{"formula": "CoNiCu4", "sg": "#166", "xc": "PBEsol", "DOS near EF (about ±0.4 eV) [states/eV per atom]": 1.089, "spin polarization near the Fermi level [%]": -48.08, "largest local magnetic moment (spin contribution) [Bohr magnetons]": 1.503}